Sb on the Si sublattice at the coincidence interface of Si-terminated CoSi2(111) against bcc Ta(110), one solute per 1.22 nm² of interface, lattice-matched at 5:8 surface cells with a 24.7° twist, mismatch strain of 0.5% and -1.5% taken up by Ta
functional: r2SCAN
remark: not checked against measurements; an idealized interface, with no sites tried inside the Ta; the conductor would break within itself first
free-surface segregation energy from a substitutional site in bulk CoSi2, solute on the Ta fracture surface (negative if bound): -2.21 eV